When orthorhombic Si$_{3}$GeSn$_{2}$ (Imm2, orthorhombic) is calculated with GGA-PBE (remark: doubtful: it includes the strain energy of another functional's geometry), the heat of formation is 0.15 eV per atom.
We ran GGA-PBEsol on monoclinic Hg$_{2}$In$_{3}$GaSe$_{8}$ (C2, monoclinic) and found that its reciprocal of the direction-averaged inverse hole effective mass is 0.172 m₀ and its energy relative to the composition-weighted average of HgIn$_{2}$Se$_{4}$ and HgGa$_{2}$Se$_{4}$ in their I$\bar{4}$ forms is 3.167 meV per atom.
When monoclinic Pd$_{2}$Ni$_{5}$IrSi$_{8}$ (Cm, monoclinic) is calculated with GGA-PBE (remark: doubtful: it includes the strain energy of another functional's geometry), the energy relative to the composition-weighted average of PdNi$_{3}$Si$_{4}$ and PdIr$_{3}$Si$_{4}$ in their Pm forms is -2.02 meV per atom.
When monoclinic GeSiO$_{4}$ (C2, monoclinic) is calculated with PBE0@PBE, the theoretical width of the largest electronic gap close to E$_{F}$ is 6.790 eV and the theoretical HOMO-LUMO energy gap ΔE$_{HL}$ is 6.790 eV.